DFT results

* Sn3Si7 (tin silicide) (Cm, no. 8): r2SCAN heat of formation 0.12 eV atom⁻¹
* Nb5In2Sn (I4/mmm): PBEsol heat of formation -0.06 eV atom⁻¹
* ZnAg2SiSeTe3 (Cm, no. 8): PET-MAD-S 1.6+D3(BJ) (machine-learned potential) heat of formation -0.24 eV atom⁻¹
* Sc6ZnAl5 intermetallic (Cmmm, no. 65): r2SCAN heat of formation -0.48 eV atom⁻¹
* Ca2AgPt3 intermetallic (R-3m, no. 166): LDA heat of formation -0.79 eV atom⁻¹
* Cd2MgSSe2 (Imm2, no. 44): SCAN+rVV10 (remark: doubtful: it includes the strain energy of another functional's geometry) heat of formation -0.98 eV atom⁻¹
* HfFeIr2 intermetallic (P4/mmm, no. 123): HSE06 (remark: doubtful: the cell isn't fully relaxed) heat of formation -0.75 eV atom⁻¹
* AgAu3In intermetallic (C2/c, no. 15): HSE06 heat of formation -0.13 eV atom⁻¹